Simulation summary

When chromium tungsten oxide (CrW3O12) (space group #1) is calculated with r²SCAN, the C45 is 0.7 GPa, the C46 is 0.9 GPa and the C56 is -3.5 GPa.

We ran r²SCAN+U on SrV3(BO3)4 (space group #1) and found that its C44 is 59.7 GPa, its C55 is 53.9 GPa, its C66 is 61.7 GPa, its C14 is -13.8 GPa, its C15 is -24.3 GPa and its C16 is -16.5 GPa.